Calculated properties

- zinc-blende gallium(III) arsenide (F-43m), Se–vacancy complex (Se_{As}–V_{Ga}), net charge -2 e: r2SCAN meta-GGA (remark: such values missed their lab check; one k-point can split like atoms by about 0.3 eV) initial-state As 3d binding-energy shift from the perfect crystal (mean over 3 atoms 2.8 Å from the defect's centre) -1.13 eV
- CuAu-type InGaAs2, Sn–vacancy complex (Sn_{In}–V_{Ga}), net charge -2 e, In/Ga ordering on alternate (001) planes, unlike the near-random real alloy: r2SCAN meta-GGA (remark: such values missed their lab check; one k-point can split like atoms by about 0.3 eV) initial-state As 3d binding-energy shift from the perfect crystal (one atom 1.3 Å from the defect's centre) -0.56 eV, initial-state As 3d binding-energy shift from the perfect crystal (one atom 3.0 Å from the defect's centre) -0.96 eV, initial-state As 3d binding-energy shift from the perfect crystal (one atom 3.1 Å from the defect's centre) -0.93 eV, initial-state As 3d binding-energy shift from the perfect crystal (one atom 3.3 Å from the defect's centre) -0.10 eV, initial-state As 3d binding-energy shift from the perfect crystal (one atom 3.4 Å from the defect's centre) -0.07 eV, initial-state As 3d binding-energy shift from the perfect crystal (one atom 4.0 Å from the defect's centre) -0.98 eV